First-principles data

When the breaking of the Si–O bond by aqueous HF in a Si(NHSiH3)2(OH)-OSiH3 cluster representing silicon oxynitride (3 additional explicit waters, etchant concentration 1 mol/L, associative mechanism, alternative to the lowest-energy path located) is calculated with LC-ωPBE-D3(BJ)/SMD//B3LYP-D4 (remark: this method missed its lab check), the Gibbs energy barrier at 25 °C (largest rise from the reactants or any minimum reached first) is 55.6 kJ/mol.
We ran DFT-r2SCAN on interstitial Rh (Rh_i) in α-Al2O3 (total magnetization (μB): 2 for q = +1, 1 for q = 0) (remark: from an extrapolated curve; such barriers missed their lab check, and real ones can be far lower) and found that its classical capture barrier from the configuration-coordinate curves (electron capture at charge +1) is 0.04 eV and its classical capture barrier from the configuration-coordinate curves (hole capture at charge 0) is 1.52 eV.
When CH3NH2* → CH3* + NH2* on TiSi(210) (Si-term., b < c < a) is calculated with rev-vdW-DF2 (remark: not checked against measurements), the reaction energy (each species adsorbed separately) is 0.00 eV.
We ran r2SCAN-D4//PBE0-D3(BJ) on the gas-phase reaction [BMe2(OAc)]2 → 2 BMe2(OAc) (remark: not checked against measurements) and found that its dissociation enthalpy at 298 K is 59.9 kJ/mol.
We ran HSE06 (relaxed in HSE06) on F on O's site in amorphous In-Ga-Zn oxide (In:Ga:Zn = 1:1:4) (at an O site originally bonded to Zn at 1.94 Å, Zn at 1.99 Å, Zn at 2.01 Å, Zn at 2.02 Å) (remark: a learned potential made the glass; not checked against measurements; one site in one model; may include the glass's own relaxation; in a larger cell the conduction band may take its electrons) and found that its transition level below conduction band (+1/-1) is -0.74 eV.
When the elementary step Al(CH3)3Cl* + * → Al(CH3)2Cl* + CH3* on Cu(111) is calculated with harmonic transition-state theory on r2SCAN+rVV10//rev-vdW-DF2 (remark: the same calculation in rev-vdW-DF2 missed its lab check on barriers), the log10 of the forward rate constant in s⁻¹ (200 °C) is 8.1, the log10 of the forward rate constant in s⁻¹ (300 °C) is 8.8, the log10 of the forward rate constant in s⁻¹ (400 °C) is 9.4 and the log10 of the backward rate constant in s⁻¹ (300 °C, per site at unit coverages) is 5.4.
When single Cr atom on freestanding monolayer h-BN with one N vacancy (where the adatom comes to rest from above, 2D periodic sheet model with 71 atoms) is calculated with HSE06+rVV10 on r2SCAN+rVV10 geometries, the highest filled level relative to the vacuum (on the atom's side) is -4.30 eV and the lowest empty level relative to the vacuum (on the atom's side) is -2.31 eV.
We ran ωB97M-V/SMD//B3LYP-D4 on the first transition state in the aqueous oxidation of the Si-Si bond of Si(OH)3-SiH3 (a cluster model of silicon) by H2O2 with NH3 (3 further explicit waters, etchant at 1 mol/L, its parts already together, multistep oxidation; at this point: Si-O forms) and found that its Si-Si Wiberg bond order (bond to the leaving group) is 0.89, its intrinsic atomic orbital charge on the central Si is 1.51 e, its intrinsic atomic orbital charge on the leaving Si is 0.30 e and its Si-O Wiberg bond order (forming bond) is 0.21.